With r2SCAN+U+rVV10, we obtain for monoclinic Br6FePt (space group No. 15) a magnetic moment per atom of 0.00 Bohr magnetons per atom.